Simulation summary

r2SCAN on r2SCAN+rVV10 geometries run on (101) face of alpha-cristobalite SiO2 with 2.4 O-bound trimethylsilyl groups and 2.4 OH groups per square nanometre, O atom (in O2; bonded to O, and to Si of the surface) of reacted O2 (turned into CH3O2 (with CH3 from the slab, on Si)), coverage 0.61 per nm² (remark: one of several forms of this termination; other products may be lower) finished: O Bader charge (ground state) = -0.82 e
r2SCAN on r2SCAN+rVV10 geometries run on amorphous HfO2 with 6.7 OH per nm², surface O atom (bonded to H and Hf, and to C of the adsorbate; donating an H bond to O; 0.4 Å below the adsorbate-free surface's top heavy atom) beside intact adsorbed butanal, coverage 0.84 per nm² (remark: one small patch, and a learned potential made the glass; a bond of the surface opens) finished: O Bader charge (ground state) = -1.25 e, Bader charge of O with the core hole (hole charge included) = -0.77 e